According to r²SCAN, CsAuS3 [C2/c] has a calculated E_g of 2.27 eV.

At the HISS level, Cu₁₀SnGe [C2/m] shows a calculated E_g of 0.00 eV.